## ordered W₀.₁Mo₀.₉(110) surface in P4/mmm, tetragonal, 6.6 Å thick
PBEsol results
electron work function: 4.79 eV